Crystal & Space group & Case & Functional & Remark & net magnetic moment μ [μB/atom] \\
\hline
Sn$_{4}$CoMn & - & thin film exposing the (100) face, about 10 Å thick, with Al for the outermost Sn & r²SCAN & - & 0.83 \\
(10$\bar{1}$0) trigonal Cu$_{3}$Ag$_{2}$Co surface & P$\bar{3}$m1 & 9.2 Å film & HSE06 & doubtful: the cells may be in different spin or electronic states, so their differences needn't come from the stated change & 0.34 \\